First-principles data

1. CH3CH(CH3)OH* → CH3CH(CH3)O* + H* on Ir(111) with 2.5 Me-amd per nm², 1.61 nm² cell, Me-amd: N,N'-dimethylacetamidinate: rev-vdW-DF2 (remark: this method missed its lab check on clean surfaces' barriers; any barrier to entering the layer is left out) transition-state energy relative to the gas-phase reactant -0.08 eV
2. bare tetragonal SrTiO3(001), TiO2-ended, ordered monolayer of the carboxylic acid C13H26O2 (R-COOH → RCOO* + H*, R = dodecyl, H* on a surface anion), 3.3 molecules per nm², 1 per cell: r2SCAN+rVV10 on rev-vdW-DF2 geometries (remark: not checked against measurements) grafting energy per molecule from the vapour onto the ungrafted surface (favourable when negative) -3.35 eV
3. As2Se3 with an amorphous structure, reaction As-Se + HCl → As-Cl + H-Se of one molecule with one As-Se bond, prior to gas exposure, at one typical 2.41 Å bond between the As to be attacked (bound to 3 Se) and the leaving Se (bound to 2 As, bond angle 93°): r2SCAN+rVV10 (remark: a learned potential made the glass) partial charge of the attacked arsenic from Bader analysis 0.48 e, Bader charge q(Se) of the leaving atom -0.32 e
4. HfZrO4 (space group Pc), substitutional lanthanum on the zirconium site neighboring a missing oxygen atom, polar orthorhombic phase, Hf and Zr in alternate (001) planes, charge 0, spin 1/2, on the O site with 1 Hf and 2 Zr at a mean 2.11 Å, about C1 symmetry, nucleus: O with 2 Hf at 2.05 to 2.13 Å and 1 Zr at 2.17 Å, 2.13 Å from the atom with the most spin: DD-PBE0 on HSE06 geometries isotropic ¹⁷O HFCC -7.41 MHz, anisotropic part b of the ¹⁷O hyperfine interaction (A∥ = a_iso + 2b) -1.69 MHz, ¹⁷O quadrupolar coupling constant CQ 2.29 MHz, ∫(ρ↑ − ρ↓) dV over the atom's Voronoi cell 0.034 electrons
5. rutile (TiO2), substitutional tungsten on the titanium site, total magnetization (μB): 0 for q = +2, 1 for q = +1: HISS (remark: depends on the cell's size) configuration coordinate displacement ΔQ for the +2/+1 transition 2.18 amu^½ Å, maximum ionic displacement between the +2 and +1 charge states 0.11 Å
6. amorphous ternary oxide containing gallium and zinc in a mole ratio of 1 to 2, Zn atom (bonded to 3 O and 1 H; to 4 O without the defect; 1.67 Å from the defect) at an O vacancy holding two H (charge +2; as one H on metal and a hydroxyl; the missing O was bonded to 1 Ga and 3 Zn; nearest metals Zn at 1.7 Å, Zn at 2.0 Å, Zn at 2.9 Å, Ga at 3.0 Å and Zn at 3.1 Å): HSE06 on r2SCAN geometries (remark: such values missed their lab check; a learned potential made the glass; includes a lasting rearrangement of the glass) ⁶⁷Zn NQCC (C_Q) 12.1 MHz
7. reaction Ni(iPr-dad)2* → Ni(iPr-dad)* + iPr-dad* on Al-terminated NiAl(100), iPr-dad: 1,4-diisopropyl-1,4-diazabutadiene: harmonic transition-state theory on r2SCAN+rVV10//rev-vdW-DF2 (remark: the same calculation in rev-vdW-DF2 missed its lab check on barriers; the path may rise further; only an estimate, as no saddle converged) log10 of the forward rate coefficient in s⁻¹ at 200 °C 10.5, log10 of the forward rate coefficient in s⁻¹ at 300 °C 10.8, log10 of the forward rate coefficient in s⁻¹ at 400 °C 11.1, log10(k_rev/s⁻¹) at 300 °C, per site at unit coverages -26.1, common logarithm of the reaction probability per molecule striking the surface from the gas at 300 °C 0.0
8. a free-standing (111) film of 6 cation layers cut from polar orthorhombic (Pca21) HfO2, polar axis c, 1×2 cell, with 2 × (OH⁻ added on the positive face and H⁺ added on the negative face), doped with 2 Al for Hf and 1 O vacancy per 90 Å² cell, dopants in the middle layers: r2SCAN+rVV10 (remark: not checked against measurements; sensitive to the arrangement of H; the k-mesh can miss a band edge) ionization potential of the positively poled surface 6.47 eV, ionisation energy at the polarisation's negative face 6.02 eV, electron affinity (positive polarization face) 2.10 eV, EA (negative polar face) 1.66 eV, calculated bandgap energy (counting any surface states) 4.36 eV
9. Pd2Si (space group P-62m), Ni_{i} diffusion: r2SCAN (remark: not checked against measurements; the whole cell distorts, so it may depend on the cell's size) migration energy in the (001) plane 1.75 eV, migration energy for three-dimensional diffusion 2.81 eV, highest saddle-point energy along the Ni diffusion path relative to bulk Ni 2.20 eV
10. 4H-SiC (space group P63mc), substitutional palladium on the silicon site, 4H polytype, charge -2, spin 1, on the hexagonal site of Si, about C3v symmetry, nucleus: C with 3 Si at 1.80 Å and 1 Pd at 2.14 Å, 2.14 Å from the atom with the most spin: DD-PBE0 on HSE06 geometries (remark: the ground state is unsure) isotropic ¹³C hyperfine coupling constant -3.65 MHz, axial component b of the carbon-13 hyperfine tensor (A∥ = a + 2b) -0.43 MHz, ∫(ρ↑ − ρ↓) dV over the atom's Voronoi cell 0.032 electrons
11. IrSi (space group Pnma), F_{i} diffusion, in its equilibrium configuration F kicks out a host Si atom and occupies its site: r2SCAN+rVV10 on rescaled r2SCAN geometries (remark: not checked against measurements; the barrier along one axis is at rougher settings; one hop wasn't confirmed by a DFT saddle, so a barrier may be higher) activation energy for migration along [010] neglecting zero-point energy 0.47 eV, diffusion barrier along [010] with r2SCAN zero-point correction 0.45 eV
12. hydrogen-covered Si(001) with a (2×1) reconstruction, neutral Al atom on Si's site, simulation cell of area 2.36 nm²: HSE06-D3(BJ)//r2SCAN+rVV10 (remark: its electronic state is in doubt; its k-points omit Γ, so the gap may be too wide) calculated gap of the thin slab with its surface states (with Al in the third atomic layer (under a dimer row)) 0.26 eV, highest occupied level of the slab (with Al in the third atomic layer (under a dimer row), relative to vacuum) -5.37 eV, lowest unoccupied level of the slab (with Al in the third atomic layer (under a dimer row), relative to vacuum) -5.11 eV, calculated surface-state-inclusive slab gap, Al in the 6th atomic layer 0.19 eV, highest occupied level of the slab (with Al in the sixth atomic layer, relative to vacuum) -5.22 eV, lowest unoccupied level of the slab (with Al in the sixth atomic layer, relative to vacuum) -5.03 eV